{"formula": "subsurface sulfur occupying an interstitial position in Si-terminated IrSi(011)", "case": "axis convention b < a < c, θ(S) = 1.3 nm⁻², preferred site 0–2.15 Å deep", "xc": "BEEF-vdW on rescaled rev-vdW-DF2 geometries", "remark": "the same calculation in rev-vdW-DF2 missed its lab check on pure metals; metastable, as a structure with a displaced host atom lies over 1 eV lower", "absorption energy (μ_S = E(H2S) − E(H2), gas-phase references, exothermic negative) [eV]": 2.87, "ΔE vs. S(ads) [eV]": 3.93}
{"formula": "amorphous In-Ga-O with In:Ga = 1:1", "case": "O atom (bonded to 3 In at 2.10 to 2.18 Å), non-defective cell, melt-quench realization 7", "xc": "r²SCAN", "remark": "such values missed their lab check; a learned potential made the glass", "¹⁷O quadrupole coupling C_Q (eQV_zz/h) [MHz]": 5.75, "electric-field-gradient (EFG) asymmetry η": 0.73}